First-principles data

indium on the hafnium site near the interface of a-HfO$_2$ on a-InGaZn$_4$O$_7$, 1.1 Å deep in the a-HfO$_2$ layer measured from interface 2, bonded to 6 O; HISS (remark: one site in one model; a metastable level in HSE06; involves a charge at which the stack's own anions bond to each other; the same calculation in HSE06 missed its lab check); trap energy E$_T$ − E$_V$ for the +1/0 transition, with respect to the a-InGaZn$_4$O$_7$ valence band 2.14 eV
nitrogen on the oxygen site near the interface of a-Al$_2$O$_3$ on a-InGaZn$_4$O$_7$, site with 1 Al, 2 Ga and 1 Zn neighbors in amorphous InGaZn$_4$O$_7$, 1.0 Å away from interface 1; HISS (remark: one site in one model; a metastable level in HSE06; a nearby site is lower; a lower state of another sort isn't counted; includes a wider rearrangement of the stack; not converged with the cell's size; an unsure charge correction; the same calculation in HSE06 missed its lab check); trap energy E$_T$ − E$_V$ for the +5/+4 transition, with respect to the a-InGaZn$_4$O$_7$ valence band 1.45 eV